Simulation summary

- GeSiO$_{4}$ [F$\bar{4}$3m]: DSH computed band gap 9.91 eV
- Rb$_{2}$MnFeC$_{6}$N$_{6}$ [Fm$\bar{3}$m], under uniaxial strain of -1% in the [111] direction: AM05 computed band gap 0.00 eV
- C2H6N10S2 [P-1], at 6 GPa: r2SCAN+D3(BJ)-ATM computed band gap 1.98 eV
- BaNbP$_{2}$ [R$\bar{3}$m]: DFT-LDA computed band gap 0.00 eV
- Cs3Cl2Br [P-3m1]: GW (G0W0 from PBE) computed band gap 7.19 eV
- Sr2ScTaO6 [P4/mmm]: PBEsol0 computed band gap 3.28 eV
- WRe$_{2}$S$_{6}$ [P$\bar{6}$m2]: r2SCAN meta-GGA computed band gap 0.00 eV
- SnHg3S4 [P-43m]: CAM-B3LYP+SOC computed band gap 3.35 eV
- C20H10N4O2 [P-1], at 2 GPa: DFT-LDA computed band gap 1.08 eV
- VWMoMn [P42/mmc]: PBEsol+DMFT computed band gap 0.00 eV
- WN [I4$_{1}$md]: HSE06 hybrid DFT computed band gap 0.00 eV
- C$_{4}$H$_{8}$N$_{2}$O$_{2}$Se [P$\bar{1}$], +1% biaxial (010) strain at constant perpendicular cell length: rVV10 computed band gap 2.18 eV
- In$_{2}$AlAs$_{2}$Sb [P$\bar{3}$m1], at the lattice parameters of In$_{2}$AlP$_{2}$Sb: optB88-vdW computed band gap 0.00 eV
- Ba$_{2}$TiPbO$_{6}$ [P4/mmm]: r2SCAN+rVV10 computed band gap 0.45 eV
- C$_{5}$H$_{13}$N$_{3}$O$_{3}$ [P$\bar{1}$], (001) biaxial strain, ε = +1%: r2SCAN+rVV10 computed band gap 4.17 eV
- Sc$_{2}$IrZn [Fm$\bar{3}$m]: r2SCAN meta-GGA computed band gap 0.00 eV
- IF$_{5}$ [Cmc2$_{1}$], at a pressure of 2 GPa: evGW0@PBEsol computed band gap 8.59 eV
- Hf$_{3}$B$_{4}$ [Immm]: DFT (PBEsol) computed band gap 0.00 eV
- orthorhombic perovskite MgTiO3 [Pnma]: r2SCAN+SOC computed band gap 2.87 eV [expt.: MgTiO3 (R-3): band gap 3.7 eV (298 K)]
- chalcopyrite ZnGeAs$_{2}$, under uniaxial strain of +2.4% in the [100] direction: r2SCAN0 computed band gap 1.69 eV [expt.: unstrained ZnGeAs2 (chalcopyrite, I-42d): band gap 1.15 eV (300 K)]
- MnFe$_{6}$Ge$_{6}$ [Immm]: SOGGA computed band gap 0.00 eV
- V$_{3}$B$_{4}$ [Immm]: HSE06 hybrid DFT computed band gap 0.00 eV
- Sn2Ge2SSe3 [I4/mmm], at 2 GPa: HSE06 hybrid DFT computed band gap 0.00 eV
- Ti4Ni4GeSi3 [Pm], -1% uniaxial strain along [100]: DFT (PBEsol) computed band gap 0.00 eV